Simulation summary

Crystal; System; Method; Remark; Result
amorphous SiO2 surface with an OH density of 4.1 nm⁻²; inhibitor layer of (dimethylamino)dimethyl(octyl)silane (bound by SiMe2(nOct)(NMe2) + H* → SiC10H23* + C2H7N), 1.45 nm² cell; optB88-vdW//r2SCAN+rVV10; "r2SCAN+rVV10 missed its lab check on layers' densities and losses; one patch of a glass that a learned potential made; the slab has a lower form"; maximum coverage before sites run out or added molecules gain over 0.6 eV less than the first 2.8 molecules per nm²
gas-phase dissociative ionization e⁻ + Zn(OH)(hfac) → Zn(OH) + hfac⁺ (rearranged) + 2 e⁻; hfac: hexafluoroacetylacetonato; PBE0-D3(BJ)//ωB97X-D3(BJ); not checked against measurements; thermodynamic energy threshold E_thr at 0 K 14.23 eV
a free-standing (100) film of 5 cation layers cut from α-PbO2-type (Pbcn) TiO2; indexed on a 4.5 × 5.5 × 4.9 Å cell, bare; LDA on r2SCAN+rVV10 geometries; not checked against measurements; "surface formation energy (mean of both faces) 1.51 J m-2; vacuum-level difference ΔE_vac between the two sides (absolute value) 0.00 eV"
Si(001)-(2×1):H surface, apart from the reacting sites; reaction SiH2Cl2(g) → SiH2Cl* + Cl* (dissociative adsorption) at the two atoms of one dimer (bare Ge and bare Ge), 2.36 nm² cell; transition-state theory on r2SCAN+rVV10; this method missed its lab check on barriers; "base-10 logarithm of the rate constant (s⁻¹) at 800 °C, with the adsorbed state as the initial state 10.5; base-10 logarithm of the rate constant (s⁻¹) at 1000 °C, with the adsorbed state as the initial state 10.7"
ordinary bond between two As atoms in the near-interface region of Al2O3 on (001)-oriented, As-terminated GaAs; 1.0 Å into the GaAs from interface 1, the upper As-terminated (001) face of GaAs against Al2O3, total charge 0, reaction: As-As + H2 → As-H + H-As; r²SCAN; "one path at one site in one model; not checked against measurements"; "formation energy of the initial state from the neutral site and gas-phase H2 0.09 eV; apparent reaction barrier measured from the isolated neutral site and gaseous H2 1.48 eV; final-state energy, EFS, with the bare neutral site and H2 in the gas phase as the energy zero 0.54 eV"
amorphous InGaZnO4; "In atom (bonded to 5 O and 1 H; to 6 O without the defect; 2.30 Å from the defect) at an O vacancy holding two H (charge +2; as one H on metal and a hydroxyl; the missing O was bonded to 3 In and 1 Zn; nearest metals Zn at 1.7 Å, In at 2.2 Å, In at 2.3 Å, In at 2.5 Å and Zn at 3.0 Å)"; HSE06 on r2SCAN geometries; "such values missed their lab check, which had only other elements; a learned potential made the glass"; ¹¹⁵In nuclear quadrupole coupling constant (C_Q) 225 MHz
O vacancy in amorphous In–Ga–O with a cation ratio In:Ga of 3:1; 180-atom sample no. 6, Fermi level at the conduction band minimum, against ½O2; HISS; "a learned potential made the glass; not checked against measurements"; "lowest defect formation energy over all sites, charge state +2 2.35 eV; lowest defect formation energy over all sites, charge state 0 2.58 eV"
pair of neutral Cl and As atoms in vacuum; lowest electronic state found; scalar-relativistic r2SCAN; -; relative energy E_rel of the second-lowest vs. the lowest electronic configuration found at 0.7 Å 0.87 eV